Computed values

## Al3SiSr in No. 107
r2SCAN meta-GGA results
resistivity at 300 K of a square wire 8 nm wide in r2SCAN, with any correction for spin-orbit coupling: 26.1 μΩ cm
Drude lifetime of the electrons at 300 K in r2SCAN, with any correction for spin-orbit coupling: 8.8 fs
phonon-limited resistivity at 77 K by Ziman's formula in r2SCAN, with any correction for spin-orbit coupling: 3.02 μΩ cm
plasma energy in r2SCAN, with any correction for spin-orbit coupling: 5.16 eV
rise of the phonon-limited resistivity with temperature at 300 K: 0.375 % per K
ratio of the highest to the lowest resistivity by direction in r2SCAN, with any correction for spin-orbit coupling: 3.76

## Ge4ScZr in No. 38
r2SCAN meta-GGA results
resistivity at 300 K of a square wire 8 nm wide in r2SCAN, with any correction for spin-orbit coupling: 32.1 μΩ cm
Drude lifetime of the electrons at 300 K in r2SCAN, with any correction for spin-orbit coupling: 13.0 fs
phonon-limited resistivity at 77 K by Ziman's formula in r2SCAN, with any correction for spin-orbit coupling: 2.78 μΩ cm
plasma energy in r2SCAN, with any correction for spin-orbit coupling: 4.28 eV
rise of the phonon-limited resistivity with temperature at 300 K in r2SCAN, with any correction for spin-orbit coupling: 0.370 % per K
ratio of the highest to the lowest resistivity by direction: 3.14

## GeSr4Zn3 in No. 12, spin-orbit: if heavy
r2SCAN meta-GGA results
resistivity at 300 K of a square wire 8 nm wide in r2SCAN, with any correction for spin-orbit coupling: 51.3 μΩ cm

## RbIn2As2 in C2/m
r2SCAN meta-GGA results
resistivity at 300 K of a square wire 8 nm wide in r2SCAN, with any correction for spin-orbit coupling: 42.8 μΩ cm
Drude lifetime of the electrons at 300 K in r2SCAN, with any correction for spin-orbit coupling: 5.9 fs
phonon-limited resistivity at 77 K by Ziman's formula in r2SCAN, with any correction for spin-orbit coupling: 14.67 μΩ cm
plasma energy in r2SCAN, with any correction for spin-orbit coupling: 3.61 eV
rise of the phonon-limited resistivity with temperature at 300 K in r2SCAN, with any correction for spin-orbit coupling: 0.340 % per K
ratio of the highest to the lowest resistivity by direction in r2SCAN, with any correction for spin-orbit coupling: 66.31